First-principles data

With r²SCAN + spin-orbit coupling, we obtain for alpha-MoSi₂ [I4/mmm, #139] (r2SCAN-relaxed structure) a (ρ₀λ)_a, constant mean free path of 65.1 ×10⁻¹⁶ Ω m², a ρλ along the c axis at constant λ of 50.1 ×10⁻¹⁶ Ω m² and a resistivity × mean free path (constant MFP, based on direction-averaged conductivity) of 59.2 ×10⁻¹⁶ Ω m².
With DFT-HSE06, we obtain for YAl [Pm-3m] (r2SCAN structure) a ρ₀λ figure of merit in the constant-mean-free-path approximation of 22.7 ×10⁻¹⁶ Ω m².
With LAK, we obtain for LaIr₃Ge₂ [P6/mmm, #191] (r2SCAN-relaxed structure) a (ρ₀λ)_a, constant mean free path of 38.1 ×10⁻¹⁶ Ω m², a ρλ along the c axis at constant λ of 7.78 ×10⁻¹⁶ Ω m² and a resistivity × mean free path (constant MFP, based on direction-averaged conductivity) of 16.6 ×10⁻¹⁶ Ω m².
With r²SCAN + spin-orbit coupling, we obtain for Ta3Al2C [P4132] (r2SCAN structure) a ρ₀λ figure of merit in the constant-mean-free-path approximation of 38.1 ×10⁻¹⁶ Ω m².
With r²SCAN + spin-orbit coupling, we obtain for LuNi₄As₂ [P4₂/mnm, #136] (r2SCAN-relaxed structure) a (ρ₀λ)_a, constant mean free path of 24.7 ×10⁻¹⁶ Ω m², a ρλ along the c axis at constant λ of 11.2 ×10⁻¹⁶ Ω m² and a resistivity × mean free path (constant MFP, based on direction-averaged conductivity) of 17.6 ×10⁻¹⁶ Ω m².
Calculations on Al₈Mo₃ [C2/m, #12] with TASK (remark: not checked against measurements; it has a gap in HSE06, so may be no metal) yield a ρλ product (constant mean free path), xx, along a of 449 ×10⁻¹⁶ Ω m², a resistivity–mean free path product ρλ, yy component along b, constant-λ approximation of 765 ×10⁻¹⁶ Ω m², a zz component of the ρλ product, constant mean free path approximation of 457 ×10⁻¹⁶ Ω m², a ρ·λ figure of merit, xz component (constant mean free path) of -47.4 ×10⁻¹⁶ Ω m² and a (ρ₀λ)_avg, average over transport directions, constant mean free path of 520 ×10⁻¹⁶ Ω m².
Calculations on HfIrGe [Pnma, #62] (structure optimized with r2SCAN, axes chosen so that c > a > b) with r²SCAN + spin-orbit coupling yield a (ρ₀λ)_a, constant mean free path of 24.9 ×10⁻¹⁶ Ω m², a resistivity–mean free path product for transport along b, constant-λ approximation of 22.3 ×10⁻¹⁶ Ω m², a ρλ along the c axis at constant λ of 16.7 ×10⁻¹⁶ Ω m² and a resistivity × mean free path (constant MFP, based on direction-averaged conductivity) of 20.7 ×10⁻¹⁶ Ω m².
With LAK, we obtain for MoP4 [C2/c] (r2SCAN structure, axes a < c < b) (remark: its Fermi surface is small, so slight doping could change this greatly) a resistivity × mean free path (constant MFP, based on direction-averaged conductivity) of 352 ×10⁻¹⁶ Ω m².
With LAK, we obtain for Hf₂CuSb₃ [P-4m2, #115] (r2SCAN-relaxed structure) a (ρ₀λ)_a, constant mean free path of 14.2 ×10⁻¹⁶ Ω m², a ρλ along the c axis at constant λ of 36.7 ×10⁻¹⁶ Ω m² and a resistivity × mean free path (constant MFP, based on direction-averaged conductivity) of 17.9 ×10⁻¹⁶ Ω m².
With LAK, we obtain for Sr₃Hg₂ [P4/mbm, #127] (r2SCAN-relaxed structure) (remark: a lower, magnetic state may exist) a (ρ₀λ)_a, constant mean free path of 26.7 ×10⁻¹⁶ Ω m², a ρλ along the c axis at constant λ of 17.5 ×10⁻¹⁶ Ω m² and a resistivity × mean free path (constant MFP, based on direction-averaged conductivity) of 22.7 ×10⁻¹⁶ Ω m².
With DFT-r2SCAN, we obtain for L21 Ni₂TiSn (r2SCAN-relaxed structure) (remark: the lattice has imaginary phonons at 295 K in one or more functionals) a ρ₀λ figure of merit in the constant-mean-free-path approximation of 12.9 ×10⁻¹⁶ Ω m².
With r²SCAN + spin-orbit coupling, we obtain for BaPdAs [P-6m2, #187] (r2SCAN-relaxed structure) (remark: without dispersion, so weakly bound layers or chains may lie too far apart) a (ρ₀λ)_a, constant mean free path of 12.9 ×10⁻¹⁶ Ω m², a ρλ along the c axis at constant λ of 110 ×10⁻¹⁶ Ω m² and a resistivity × mean free path (constant MFP, based on direction-averaged conductivity) of 18.3 ×10⁻¹⁶ Ω m².
With DFT-r2SCAN, we obtain for L12 YPt3 [Pm-3m] (r2SCAN structure) a ρ₀λ figure of merit in the constant-mean-free-path approximation of 10.9 ×10⁻¹⁶ Ω m².
With LAK, we obtain for BaPtSb [P-6m2, #187] (r2SCAN-relaxed structure) (remark: without dispersion, so weakly bound layers or chains may lie too far apart) a (ρ₀λ)_a, constant mean free path of 13.4 ×10⁻¹⁶ Ω m², a ρλ along the c axis at constant λ of 64.5 ×10⁻¹⁶ Ω m² and a resistivity × mean free path (constant MFP, based on direction-averaged conductivity) of 18.2 ×10⁻¹⁶ Ω m².
With LAK, we obtain for Pt₅InAs [P4/mmm, #123] (r2SCAN-relaxed structure) a (ρ₀λ)_a, constant mean free path of 47.1 ×10⁻¹⁶ Ω m², a ρλ along the c axis at constant λ of 31.5 ×10⁻¹⁶ Ω m² and a resistivity × mean free path (constant MFP, based on direction-averaged conductivity) of 40.4 ×10⁻¹⁶ Ω m².
With DFT-HSE06, we obtain for CrGa4 [Im-3m] (r2SCAN structure) (remark: its Fermi surface is small, so slight doping could change this greatly) a ρ₀λ figure of merit in the constant-mean-free-path approximation of 164 ×10⁻¹⁶ Ω m².
With DFT-HSE06, we obtain for Hf₃P₂ [Pnma, #62] (r2SCAN-relaxed structure, b < c < a) a (ρ₀λ)_a, constant mean free path of 29.0 ×10⁻¹⁶ Ω m², a resistivity–mean free path product for transport along b, constant-λ approximation of 28.5 ×10⁻¹⁶ Ω m², a ρλ along the c axis at constant λ of 27.7 ×10⁻¹⁶ Ω m² and a resistivity × mean free path (constant MFP, based on direction-averaged conductivity) of 28.4 ×10⁻¹⁶ Ω m².
With DFT-r2SCAN, we obtain for Li₂RhAl [F-43m, #216] (remark: not checked against measurements) a ρ₀λ figure of merit in the constant-mean-free-path approximation of 9.61 ×10⁻¹⁶ Ω m².
Calculations on bcc Tl (r2SCAN-relaxed structure) with DFT-HSE06 (remark: the lattice has imaginary phonons at 295 K in one or more functionals) yield a ρ₀λ figure of merit in the constant-mean-free-path approximation of 9.49 ×10⁻¹⁶ Ω m².
With DFT-r2SCAN, we obtain for CaRh2Si2 [I4/mmm] (r2SCAN structure) a (ρ₀λ)_a, constant mean free path of 18.9 ×10⁻¹⁶ Ω m², a ρλ along the c axis at constant λ of 13.2 ×10⁻¹⁶ Ω m² and a resistivity × mean free path (constant MFP, based on direction-averaged conductivity) of 16.5 ×10⁻¹⁶ Ω m².
With r²SCAN + spin-orbit coupling, we obtain for In₅Bi₃ [I4/mcm, #140] (r2SCAN-relaxed structure) (remark: without dispersion, so weakly bound layers or chains may lie too far apart) a (ρ₀λ)_a, constant mean free path of 28.2 ×10⁻¹⁶ Ω m², a ρλ along the c axis at constant λ of 37.2 ×10⁻¹⁶ Ω m² and a resistivity × mean free path (constant MFP, based on direction-averaged conductivity) of 30.7 ×10⁻¹⁶ Ω m².
Calculations on Mg₂Ni₃P [R-3m, #166] (r2SCAN-relaxed structure) with DFT-r2SCAN yield a (ρ₀λ)_a, constant mean free path of 16.7 ×10⁻¹⁶ Ω m², a ρλ along the c axis at constant λ of 5.99 ×10⁻¹⁶ Ω m² and a resistivity × mean free path (constant MFP, based on direction-averaged conductivity) of 10.5 ×10⁻¹⁶ Ω m².
Calculations on TaNiAs [Pnma, #62] (structure optimized with r2SCAN, axes chosen so that c > a > b) with LAK yield a (ρ₀λ)_a, constant mean free path of 44.9 ×10⁻¹⁶ Ω m², a resistivity–mean free path product for transport along b, constant-λ approximation of 50.4 ×10⁻¹⁶ Ω m², a ρλ along the c axis at constant λ of 52.2 ×10⁻¹⁶ Ω m² and a resistivity × mean free path (constant MFP, based on direction-averaged conductivity) of 49.0 ×10⁻¹⁶ Ω m².
Calculations on Ti2Ni-type Hf₂Rh (r2SCAN-relaxed structure) with DFT-r2SCAN yield a ρ₀λ figure of merit in the constant-mean-free-path approximation of 22.5 ×10⁻¹⁶ Ω m².